La2RuIr3 (P63/mmc), In substituting for Ir, 5.56% In
functional: GGA-PBEsol
density of states N(E) averaged over approximately EF ± 0.4 eV: 0.704 states/eV per atom

MgPb2SnSe4 (C2/m), (010) surface, 10.4 Å film
functional: HSE
theoretical minimum direct band gap: 0.876 eV